Q: What does LAK + Boltzmann transport with a constant relaxation time give for SrAu2In2 in Pnma (r2SCAN structure, axes b < a < c) (remark: the same calculation in r2SCAN missed its lab check on Hall coefficients for a constant mean free path)?
A: The ordinary weak-field Hall coefficient at 295 K (negative if electron-like) (field along a) is 1.61 ×10⁻¹⁰ m³/C, the ordinary weak-field Hall coefficient at 295 K (negative if electron-like) (field along b) is -0.957 ×10⁻¹⁰ m³/C, the ordinary weak-field Hall coefficient at 295 K (negative if electron-like) (field along c) is 3.58 ×10⁻¹⁰ m³/C and the ordinary weak-field Hall coefficient at 295 K (negative if electron-like) (averaged over directions) is 1.41 ×10⁻¹⁰ m³/C.